Simulation summary

Crystal, Space group, Case, Theory, Result
Se2S, C2, -3% biaxial strain in the (001) plane, PBE+D3(BJ), minimum optical phonon frequency ω_min at the Γ point (imaginary modes negative) 131.9 1/cm
Ge2Y2Te5, "P-3m1, no. 164", -, RPBE, calculated smallest valence-to-conduction band gap at the same k-point 0.941 eV
hafnium titanium vanadium oxide HfTi2VO8, "Pm, no. 6", +2.4% [100] uniaxial strain, BLYP, calculated VBM–CBM gap 0.27 eV
Li2MgSn, P63/mmc, -, PBEsol, E_form -0.34 eV/atom